Computed values

hexagonal MnFe$_{6}$Ga (P-6m2, no. 187) by r2SCAN -> CIELAB lightness 82, CIELAB a* -1, CIELAB b* 1, chroma C* 1